First-principles data

r2SCAN meta-GGA gives an O atom (bonded to 2 In and 2 Zn; 2.89 Å from the defect) at an O vacancy holding two H (charge 0; as two H on metals; the missing O was bonded to 2 In and 2 Zn; nearest metals Zn at 1.8 Å, In at 2.2 Å, In at 2.4 Å, Zn at 2.6 Å and Ga at 3.3 Å) in amorphous mixed oxide of indium, gallium and zinc in the atomic proportions 1:1:2 (remark: such values missed their lab check; a learned potential made the glass) a ¹⁷O quadrupolar coupling constant C_Q of 1.82 MHz and a quadrupolar asymmetry parameter η_Q of 0.53.

binary-encounter-Bethe (BEB) theory on Hartree-Fock orbitals with an ωB97M-V threshold gives gaseous SbMe2(NHtBu) (name: (tert-butylamido)dimethylantimony) (remark: not checked against measurements) a total electron-impact ionization cross section at 70 eV of 23.5 Å², a total electron-impact ionization cross section at 100 eV of 22.6 Å², a total electron-impact ionization cross section at 200 eV of 17.6 Å², a total electron-impact ionization cross section at 500 eV of 10.2 Å² and a total electron-impact ionization cross section at 1000 eV of 6.13 Å².

r²SCAN with HSE06 band edges + a polaron self-interaction correction gives the point defect Li(Al) in InAl3P4 (space group P-43m) (an ordered alloy) (remark: may be too deep; a charge may not be stable; the host's gap may be too narrow) a (2−/−) level relative to the valence band maximum of 0.98 eV and a (2−/−) level's depth below the conduction band minimum of 1.43 eV.

r²SCAN on HSE06 geometries gives the point defect Fe(Si) in zinc-blende SiGe (an ordered alloy, charge -2, spin 2, about Td symmetry, nucleus: Ge with 4 Si at 2.40 Å, 8.21 Å from the atom with the most spin, mean of 24 alike) an integrated spin magnetization in the atom's Voronoi volume of -0.002 electrons.

r²SCAN+rVV10 predicts that the reaction Si-N + CH3OH → Si-OCH3 + H-N of one molecule with one Si-N bond in vitreous Si2N2O (at one 1.72 Å bond picked for a low transition state, with the attacked Si bonded to 1 O and 3 N, and the leaving N to 3 Si at angles of 87° and 122° to the bond) (remark: a learned potential made the glass) has a ZPVE contribution to the reactant-complex energy (w.r.t. the infinitely separated molecule and glass) of 0.13 eV.

HISS + one-dimensional multiphonon theory with HSE06 coupling predicts that the point defect Al(Y) in bixbyite yttria (on the Y site with 6 O neighbours at a mean 2.28 Å, net spin 0 μB at charge 0 and 1 μB at charge -1) (remark: such values missed their lab check badly, and real capture can be far faster) has an electron capture cross-section σ_n at 300 K via direct multiphonon emission, defect charge q = 0 before capture of 6.8e-16 cm².

harmonic transition-state theory on r²SCAN+rVV10//rev-vdW-DF2 gives the reaction Rh(EtCp)(cod)* + O* → Rh(cyclo[CCH2CH2CHCHCH2CH2CH])(EtCp)* + OH* on Rh(100) (cod: 1,5-cyclooctadiene) (remark: the same calculation in rev-vdW-DF2 missed its lab check on barriers; an adsorbate's ring lies on the surface, and has nearly left its metal) a log10(k_rev/s⁻¹) at 300 °C, per site at unit coverages of -19.7.

r²SCAN+rVV10 gives the ligand transfer F* + Si(CH3)4 → CH3* + SiF(CH3)3, which hands CH3 to a top Ga atom (originally bonded to 5 F) on amorphous form of GaF3 (1.39 nm² cell) (remark: one site of one small amorphous model; the product has a lower form) a length of the C–Ga bond formed in the reaction, in the product geometry of 1.94 Å.

DFT (PBEsol) gives N diffusion along the coincidence interface of Rh(111) with N-terminated WC-type TaN(0001) (matched at 16:13 surface cells, rotated by 13.9°, TaN strained by 1.5% and 1.5%) (remark: the same calculation in r2SCAN missed its lab check; an idealized interface) a diffusion barrier of interstitial N along [-101] of 1.12 eV and a diffusion barrier of interstitial N along [1-21] of 1.12 eV.

optB86b-vdW on r²SCAN geometries predicts that Ir diffusion by exchange with a vacancy in molybdenum disilicide (space group I4/mmm) (on Mo's site, paired with a vacancy of Mo) (remark: not checked against measurements; may not be converged with the cell's size) has a solute–vacancy binding energy (positive = attractive) of 0.31 eV.

binary-encounter-Bethe (BEB) theory on G0W0 levels//ωB97X-D3(BJ) gives gaseous SiH(NSi2H6) (name: (disilylamido)hydridosilicon) (remark: not checked against measurements) a position of the maximum in the electron ionisation cross-section of 61 eV.

G0W0@ωB97X-D3(BJ)//ωB97X-D3(BJ) predicts that gaseous GeCl2(NH3) (name: amminedichlorogermanium) has a binding energy of occupied level 1 counted down from the HOMO, degenerate levels counted once of 9.3 eV, a binding energy of occupied level 2 counted down from the HOMO, degenerate levels counted once of 10.7 eV, a binding energy of occupied level 3 counted down from the HOMO, degenerate levels counted once of 11.1 eV, a binding energy of occupied level 4 counted down from the HOMO, degenerate levels counted once of 11.2 eV, a binding energy of occupied level 5 counted down from the HOMO, degenerate levels counted once of 11.8 eV and a binding energy of occupied level 6 counted down from the HOMO, degenerate levels counted once of 12.5 eV.

RPBE//r²SCAN+rVV10 gives the reaction NH3(g) → N(surface) + 3/2 H2(g) on initially bare Ru(10-10), after adsorbing 4.4 N per nm² (0.92 nm² cell) (remark: r2SCAN+rVV10 missed its lab check; r2SCAN+rVV10's magnetism here may be an artefact) an avg. reaction energy, zero to current coverage of 0.47 eV.

LAK on r²SCAN geometries gives an O atom (bonded to 3 In at 2.05 to 2.09 Å) in non-crystalline In-Zn oxide of metal composition In:Zn = 5:1 (defect-free, quenched sample 4) (remark: such values missed their lab check; a learned potential made the glass) a ¹⁷O quadrupolar coupling constant C_Q of 4.53 MHz.

HSE06 hybrid DFT gives the H(i)-Ti(Mg) complex in rock-salt magnesia (charge -1, spin 1, about C3v symmetry, nucleus: Ti with 1 H at 1.69 Å and 6 O at 2.23 to 2.25 Å, part of the defect and with the most spin) (remark: transition-metal guests' couplings missed their lab check; the orbital term is left out, and may be large) an A_dip(⁴⁷Ti) (A∥ = A_iso + 2A_dip) of 4.16 MHz.

r²SCAN on HSE06 geometries gives the Y(Hf)-Si(Hf) complex in ferroelectric orthorhombic hafnia (charge 0, spin 1/2, about C1 symmetry, nucleus: Hf with 7 O at 1.99 to 2.24 Å, 1.99 Å from the atom with the most spin) (remark: a lower, rearranged state exists; the electron may be partly the host's own; the isotropic part lacks core polarization) an A_iso(¹⁷⁷Hf) of -22.5 MHz and a ¹⁷⁷Hf dipolar HFC A_dip (A∥ = A_iso + 2A_dip) of -0.64 MHz.